Simulation summary

DFT (PBEsol) run on InAl₅PAs₅ in Pmm2, at 4 GPa finished: V/N = 22 Å³/atom
MACE-MPA-0 (machine-learned potential) run on BaPdO3 in P63/mmc finished: V/N = 15 Å³/atom
r2SCAN+SOC run on Pt₂InF₈ in C2/m, +1% biaxial strain in the (010) plane finished: V/N = 16 Å³/atom
DFT (PBEsol) run on Ag₃H₂F in I4/mmm finished: V/N = 13 Å³/atom
DFT (r2SCAN) run on TiGaSb in P4/nmm finished: V/N = 19 Å³/atom
MS-B86bl run on V₅Pd in Cmmm, -1.5% uniaxial strain along [001] finished: V/N = 13 Å³/atom
r2SCAN+D3(BJ)-ATM run on LuScNb₂O₈ in Cm finished: V/N = 14 Å³/atom
DFT (PBEsol) run on MnWV₄ in I4̄m2 finished: V/N = 13 Å³/atom
DFT (r2SCAN) run on Nb₄CN in C2/m finished: V/N = 14 Å³/atom
DFT (PBEsol) run on ordered Mg₀.₇₅Zn₀.₂₅S in R3̄m finished: V/N = 17 Å³/atom
MS-B86bl run on Mg₂BC₂ in I4/mmm finished: V/N = 12 Å³/atom
DFT (PBEsol) run on In₅Sn in C2/m finished: V/N = 26 Å³/atom
HSE06+D3 run on Al2TeSBr2 in P-1 finished: V/N = 31 Å³/atom
PET-MAD-S 1.6 (machine-learned potential) run on Cu₃AlS₄ in I4̄2m, +0.75% uniaxial strain along [001] finished: V/N = 18 Å³/atom
DFT (PBEsol) run on BeCd₄Se₅ in R3m finished: V/N = 26 Å³/atom
SevenNet-0 (machine-learned potential) run on ordered Cd₀.₂₅Zn₀.₇₅Te in P4̄m2, +1.6% biaxial strain in the (001) plane finished: V/N = 31 Å³/atom
DFT (PBEsol) run on TiAuAl in P6̄m2 finished: V/N = 16 Å³/atom
DFT (LDA) run on BaMg in Pm3̄m finished: V/N = 38 Å³/atom
TM run on Ta₄Ti₂C₃ in P31m finished: V/N = 13 Å³/atom
hybrid DFT (HSE06) run on Pd₄Ni in C2/m finished: V/N = 14 Å³/atom
DFT (r2SCAN) run on ordered Mg₀.₂Cd₀.₈S₀.₂Se₀.₈ in Imm2 finished: V/N = 28 Å³/atom
SevenNet-0+D3(BJ) (machine-learned potential) run on InGaS2Se in Cm finished: V/N = 24 Å³/atom
PET-MAD-S 1.6 (machine-learned potential) run on ordered Sc₀.₂₅In₀.₅Al₀.₂₅N in Amm2, at 4 GPa finished: V/N = 14 Å³/atom
hybrid DFT (HSE06) run on Ba₂AuCu in R3m, -1.2% uniaxial strain along [1-100] finished: V/N = 39 Å³/atom
MS0 run on Al3SbSe2 in Immm, at 0.5 GPa finished: V/N = 21 Å³/atom
HISS run on ordered CaIn₀.₅Ga₀.₅As in P4mm, at 3 GPa finished: V/N = 25 Å³/atom
DFT (LDA) run on Ca₄MgS₅ in Immm finished: V/N = 21 Å³/atom
r2SCAN+SOC run on K₃Sc₂AlSb₃H₃ in R3 finished: V/N = 28 Å³/atom
DFT (PBEsol) run on Sc2AlHg in Fm-3m finished: V/N = 20 Å³/atom
HSE03 run on MgCd₂InPd₆Si₂ in R3m finished: V/N = 16 Å³/atom
MACE-MPA-0 (machine-learned potential) run on SrHfP₂O₈ in C2/m finished: V/N = 14 Å³/atom
PET-OMAD-S (machine-learned potential) run on ordered Ga₀.₅Al₀.₅N in Pmmn finished: V/N = 9 Å³/atom